Computed values

Q: What does r²SCAN give for SrC₃Br (No. 11)?
A: The shear modulus is 57 GPa and the Young's modulus is 136 GPa.

Task: estimate the GGA-PBEsol result for Li₂Ti₄C₅ (No. 164).
Answer: shear modulus 87 GPa and Young's modulus 215 GPa